{"compound": "triclinic ZrTi2O6", "space_group": "P1", "method": "r²SCAN", "electrons per atom (filled shells, Zr 4d)": 1.7, "band centre from the valence band top (filled shells, Zr 4d) [eV]": -3.27, "electrons per atom (filled shells, Ti 3d)": 1.9, "band centre from the valence band top (filled shells, Ti 3d) [eV]": -3.12, "electrons per atom (filled shells, O 2p)": 4.9, "band centre from the valence band top (filled shells, O 2p) [eV]": -2.28}
{"compound": "triclinic Nd2(C2O4)(HPO3)2·4H2O", "space_group": "P-1", "method": "HSE", "remark": "4f levels left out", "calculated least direct gap [eV]": 5.62}
{"compound": "trigonal CsMgMn2Cl8", "space_group": "P-3", "method": "r2SCAN+U+rVV10", "volume [Å³ per atom]": 26}
{"compound": "orthorhombic SrTiSi2O7", "space_group": "Cmcm", "method": "GW (G0W0@r2SCAN)", "calculated least direct gap [eV]": 7.19, "quasiparticle weight at valence top": 0.79, "quasiparticle weight at conduction bottom": 0.77, "calculated band gap with spin-orbit coupling [eV]": 7.14, "calculated least direct gap with spin-orbit coupling [eV]": 7.19}